Simulation summary

compound	symmetry	case	method	remark	result
Ca-Ag-Au-Pb compound Ca$_{4}$Ag$_{3}$AuPb$_{8}$	I$\bar{4}$2m	-	HISS	-	density of states N(E) averaged over approximately E$_{F}$ ± 0.4 eV 0.376 states/eV per atom
La-Ag compound La$_{5}$Ag$_{4}$	C2/m	(010) surface plane, slab thickness = 4.0 Å	PBEsol	-	γ$_{surf}$ 0.93 J/m2
AcNaPb2S4	I4/mmm	-	HSE06	-	lattice parameter a 5.968 Å; lattice constant c 12.01 Å; density 6.153 g/cc; mean nearest-neighbour distance 2.978 Å; minimum distance between any two atoms 2.968 Å
Mo-Zn compound Mo$_{2}$Zn	-	slab cut parallel to the (10$\bar{1}$0) plane, around 12 Å thick, {211} surface in the parent cubic setting, substitutional W on the outermost Mo sites	WC	-	density of states N(E) averaged over approximately E$_{F}$ ± 0.2 eV 0.761 states/eV per atom
gadolinium palladium antimonide (GdPdSb)	P6$_{3}$mc	(10$\bar{1}$0) surface plane, slab thickness = 15.8 Å	PBEsol	-	net magnetization 2.34 μB per atom
Ir-Rh-Al compound Ir$_{2}$RhAl$_{8}$	-	slab cut parallel to the (001) plane, thickness t ≈ 11 Å (ordered-cell indices), Pt substitution at the outermost Al sites	HSE06	-	E$_{vac}$ − E$_{F}$ 5.09 eV
beryllium mercury zinc telluride (Be$_{3}$HgZn$_{2}$Te$_{6}$)	P3m1	substitutional chlorine on the tellurium site (next to 3 Be and 1 Zn), substitution level 1/18	PET-OMAD-S (machine-learned potential)	-	ΔE$_{sub}$ 0.17 eV
ordered Mn$_{3}$Si$_{0.25}$Ge$_{0.75}$	Pm$\bar{3}$m	-	PBEsol	doubtful	formation energy from the elements -0.22 eV atom⁻¹